Calculations on an ordered monolayer of the carboxylic acid C7H6O2 (R-COOH → RCOO* + ½ H2, R = phenyl) on bare NiAl(110) surface with r2SCAN+rVV10 on rev-vdW-DF2 geometries (remark: this kind of calculation missed its lab check) yield a more stable of the coverages 3.46 and 4.33 by energy per molecule of 4.33 molecules/nm².